Calculated properties

FeCr$_2$Se$_4$ (iron chromium selenide) in C2/m, no. 12, (010) in-plane biaxial strain of -3% | DFT (LDA) | maximum first-shell bond length around selenium 2.491 angstrom | out-of-plane strain normal to (010) 2.991 %
ordered Ge$_{0.5}$Si$_{0.5}$O$_2$ in C2, no. 5, +0.75% uniaxial strain parallel to [100] | DFT-PBEsol | computed bandgap 4.2 eV